Calculated properties

Crystal & System & Method & Remark & Result \\
\hline
reaction EtCpH* → (EtCp)* + H* on Ni/Si-terminated NiSi(111) & EtCpH: 1-ethylcyclopentadiene & rev-vdW-DF2 & not checked against measurements & energy of reaction with all species adsorbed separately -0.48 eV \\
bare W(110) slab & reaction Al(iBu)3 → C12H26Al* + H* (by C-H scission; Al(iBu)3 = triisobutylaluminium), 1.48 nm² periodic slab model & rev-vdW-DF2//r2SCAN+rVV10 & not checked against measurements & reaction energy before product desorption, relative to the separated reactants, with the surface annealed -3.55 eV \\
a-SiO$_{2}$ with a surface OH coverage of 4.1 per nm² & reaction O-H* + MoOF4 → O-MoF4(OH)*, 1.45 nm² periodic slab model & rev-vdW-DF2//r2SCAN+rVV10 & not checked against measurements; one patch of a glass that a learned potential made; the slab has a lower form & E(adsorbed products) − E(separated reactants) -0.26 eV \\
otherwise saturated Cl/Si(001)-(2×1) surface & reaction GeH2(g) → GeH2* (addition to dangling bonds; the Ge atom bridges the two sites) at the two atoms of one dimer (bare Si and bare Si), computational cell spanning 2.36 nm^2 & r2SCAN+rVV10 & not checked against measurements & E$_{rxn}$ of the product vs. separated reactants -3.36 eV \\
Cu(111) with 1.1×10¹⁴ cm⁻² I adsorbed on the terrace & etch step *CuI + *I → CuI2(g) (the Cu is an adatom, and takes I from the terrace), in-plane supercell area: 0.88 nm2 & r2SCAN+rVV10 & not checked against measurements & ΔE$_{rxn}$ (to adsorbed products) -0.17 eV \\
surface reaction MoI* + H* = Mo* + HI* on the (111) facet of Mo & - & r2SCAN+rVV10//rev-vdW-DF2 & this method puts whole depositions too far uphill & energy of reaction with all species adsorbed separately 2.57 eV \\
C$_{2}$H$_{5}$* → CH$_{3}$* + CH$_{2}$* on the Si-terminated C49-TiSi$_{2}$(021) surface (a < c < b) & - & RPBE//rev-vdW-DF2 & not checked against measurements & energy of reaction with all species adsorbed separately 0.09 eV \\
a-HfO$_{2}$ with a surface OH coverage of 6.7 per nm² & reaction O-H* + Ru(EtCp)2 → O-Ru(EtCp)* + EtCpH (Ru(EtCp)2 = bis(ethylcyclopentadienyl)ruthenium) at a full inhibitor layer of 3-hexyne (bound by hexyne + H* → C6H11*; 2.5 per nm²), less one molecule per cell,, 1.19 nm² periodic slab model & ωB97M-V//r2SCAN+rVV10 & not checked against measurements; one patch of a glass that a learned potential made & E(adsorbed products) − E(separated reactants) 1.39 eV; ΔE$_{r}$ for non-interacting reactants going to non-interacting products 2.03 eV \\